DFT results

Crystal & Case & Functional & Remark & Result \\
\hline
a bilayer of HfSSe (S-Hf-Se from the bottom) on GaSe sliding from AbbA BcA to AbbA CaB stacking & sites lettered from the bottom, anions in capitals, strained to a common lattice & DFT-LDA & not checked against measurements & lattice constant a 3.663 Å; shift in the vacuum electrostatic potential step, Δ(V_above − V_below) 63.4 mV; out-of-plane 2D switchable polarisation (magnitude of ΔPz/2) 0.281 pC/m; sliding barrier out of AbbA BcA stacking 23.82 meV per unit cell; sliding barrier per area (out of AbbA BcA stacking) 2.050 meV/Å²; interlayer sliding barrier out of the AbbA CaB stacking 3.58 meV per unit cell \\
bilayer of α-In2Se3-type Al2Se3 (fourfold side up) on α-In2Se3-type Al2Se3 (fourfold side down) sliding from AbBcA BcAaB to AbBcA CaBbC stacking & stacking listed bottom to top, anions in uppercase & r2SCAN+rVV10 & not checked against measurements & a (constrained to the monolayer lattice constant aML) 3.748 Å; magnitude of the vacuum-level difference across a freestanding α-In2Se3-type Al2Se3 layer on this lattice 1.949 V; interlayer binding energy (in AbBcA BcAaB stacking) 15.81 meV/Å²; peak interlayer shear stress (out of AbBcA BcAaB stacking) 306 MPa \\